## B1 Ni1 Pb1 Si1 Ti5 in Pm
MACE-MPA-0 (machine-learned potential) results
volume: 15.2 Å³ per atom

## orthorhombic BaCl$_2$, (010) slab, thickness t = 4.7 Å
DFT-r2SCAN results
electron affinity: 1.80 eV